First-principles data

Within HSE06, ordered In0.5Ga0.5Se (R3m, #160) (using the InAlSe2 cell parameters) is found to have a computed bandgap energy of 0.00 eV.
Within vdW-DF-cx, Zn2Ag3La (P6/mmm, #191) (using the LaPt3Zn2 cell parameters) is found to have a DOS within ~0.2 eV of E_F of 0.517 states/eV per atom.
Within OFR2, SnNiIn (F-43m, #216) is found to have a DOS within ~0.2 eV of E_F of 0.360 states/eV per atom and an average electron speed at the Fermi level of 9.487 10⁵ m/s.
Within MACE-MPA-0 (machine-learned potential), Pt4IrCo (C2/m, #12) is found to have an average volume per atom of 14.8 Å³/atom.
V2Nb3HfN6 (P3m1, #156) was studied in BEEF-vdW, where its DOS within ~0.4 eV of E_F equals 0.357 states/eV per atom.
ScCo3C (Pm-3m) (on the lattice of ScRh3C) was studied in r²SCAN, where its DOS within ~0.2 eV of E_F equals 0.723 states/eV per atom, its degree of spin polarisation around E_F equals -61.45 % and its highest spin magnetic moment among all atomic sites equals 1.625 μB.
NiCrF6 (R-3, #148) was studied in PET-OMat-S (machine-learned potential), where its average volume per atom equals 12.7 Å³/atom.
CsCl-type ruthenium monosilicide was studied in LDA, where its average volume per atom equals 12.1 Å³/atom.
ordered Ba0.75Sr0.25O (Pm-3m, #221) was studied in TM, where its average volume per atom equals 20.3 Å³/atom.
Within HSE06, K2CsI2Br (Immm) is found to have a computed E_g^dir of 4.796 eV.
Rh3AsP (I212121) was studied in HISS, where its DOS within ~0.2 eV of E_F equals 0.312 states/eV per atom.
In4PAsSb2 (I-4, #82) was studied in BEEF-vdW, where its computed bandgap energy equals 0.00 eV.
Ir3Pd3GeSi2 (P-6, #174) (using the Pd3Ni3GeSi2 cell parameters) was studied in r²SCAN, where its computed bandgap energy equals 0.00 eV.
Within PET-OMAD-S (machine-learned potential), CdGa4Bi4Se (R3m) is found to have a G_H of 16.11 GPa, a VRH-averaged elastic modulus E of 42.81 GPa, an elastic modulus C11 of 67.93 GPa, an elastic modulus C12 of 31.60 GPa, an elastic modulus C13 of 25.94 GPa and an elastic modulus C33 of 72.63 GPa.
Au2SbTe (Cm, #8) was studied in HSEsol, where its computed bandgap energy equals 0.00 eV.
Within r²SCAN, Mo2Zr3 (R-3m, #166) (using the Ti3Mo2 cell parameters) is found to have an intrinsic resistivity at 300 K of 30.6 μΩ-cm.
Within r²SCAN, Ag4Ti5ScIn2 (I4/mmm, #139) is found to have an E_f of -0.08 eV per atom.
Bi2Pd8PtNi (C2/m, #12) (at 1.5 GPa) was studied in r²SCAN, where its computed bandgap energy equals 0.00 eV.
Within G0W0+BSE, zincblende beryllium sulfide ((110) in-plane biaxial strain of +2%) is found to have a refractive index at λ = 589 nm from the Bethe–Salpeter equation of 2.454.
Within LDA, SnGaKSeS3 (P1, #1) is found to have an effective mass of electrons of 0.34 m_e.
Mg3Ir2ZnSi2 (P3m1) was studied in PBEsol (remark: doubtful), where its ρ_c (phonon-limited, 300 K) equals 281.5 μΩ-cm.
Within PBEsol, Ga2MoTi2 (C2/m, #12) is found to have an intrinsic resistivity at 300 K of 54.8 μΩ-cm.
BiLaLi2Te4 (P2/m, #10) was studied in BEEF-vdW, where its average volume per atom equals 31.4 Å³/atom.
Within r2SCAN+SOC, trimanganese silicide (P4/mmm, #123) is found to have a net magnetization of 0.00 μB/atom.